Simulation summary

RhAuZn₂ [P4/mmm] by r2SCAN with the coupling to phonons → γ (r2SCAN) 1.90 mJ/(mol K²)
LiBiTe2 [Fdd2] by a switching path (energies and Berry phases in r2SCAN+D4) → ideal switching field 1.1 MV/cm
Li₂Ge₃SiTe₅ [P3m1] by r2SCAN+rVV10 → computed Eg (direct) 0.46 eV
magnesium molybdate [P4̄2₁m] by BEEF-vdW → ΔHf -2.2 eV per atom; vs measured: MgMoO4 (C2/m): formation enthalpy = -1400.8 kJ/mol, or -2.4197 eV/atom (298 K)
thallium indium sulfide-II by r2SCAN+rVV10 (remark: without LO-TO splitting) → top zone-centre optical mode 284 cm^-1
chromium diphosphide [Pnnm] by r2SCAN+rVV10 → max. atomic moment 2.18 Bohr magnetons, Js 0.00 T, E(lowest non-FM order) − E(FM) -127.3 meV per magnetic atom
Y2MgSbPo2 [P-3m1] by r2SCAN+rVV10 → ΔHf -1.1 eV per atom
K₂HgSe₂ [Pbam] by r2SCAN+rVV10 → crystallographic density Dx 4.57 g/cm^3, energy above the lowest-energy combination of other phases -25 meV/atom, E_coh 2.59 eV per atom
AgSc(SO₄)₂ [C2/m] by HSE06 hybrid DFT → computed E_gap 5.2 eV
Ba₂ZnF₆ [Fm3̄m] by HSE06 hybrid DFT → ΔHf -3.4 eV per atom
La₂Cu₂Cd [P4/mbm] by DFT (PBEsol) → ΔHf -0.2 eV per atom
BaAcAgO₃ [R3m] by r2SCAN meta-GGA → mean atomic volume 22 Å^3/atom